First-principles data

[r²SCAN] MgScAuPt in P4mm: phonon-limited resistivity at 300 K = 15.5 μΩ cm
[r²SCAN] PtCuAl in Ama2: phonon-limited resistivity at 300 K = 9.6 μΩ cm